Computed values

crystal	symmetry	method	remark	result
HfTi2Ni4As4	Pm	r²SCAN	metallic, and in good metals electrons carry most of the heat	bulk-to-shear modulus ratio 2.03; longitudinal speed of sound 5.53 km/s; shear-wave speed c_s 3.02 km/s; average acoustic velocity 3.36 km/s; Θ_D 407 K; κ_min 1.1 W/mK
ZrTi2GaC	P4/mmm	r²SCAN	-	Zr 4d partial density of states at the Fermi level per eV per Zr atom 0.51; Ti 3d partial density of states at the Fermi level per eV per Ti atom 0.76; Ga 4s partial density of states at the Fermi level per eV per Ga atom 0.004; Ga 4p partial density of states at the Fermi level per eV per Ga atom 0.038; C 2p partial density of states at the Fermi level per eV per C atom 0.039
CdFe2PaO6	P1	r²SCAN+U	-	magnetic moment per atom 0.10 μ_B/atom
C4H8CuF2N2O2	P2_1/c	r²SCAN+rVV10	-	electron density-of-states effective mass 20 mₑ; effective density of states for electrons at T = 300 K 2.3e+21 cm⁻³; energy offset of the next same-spin conduction band 0.99 eV; effective mass of a hole (m*_h) 3.3 mₑ; m_dh* 8.4 mₑ; valence band effective density of states N_v at 300 K 6.1e+20 cm⁻³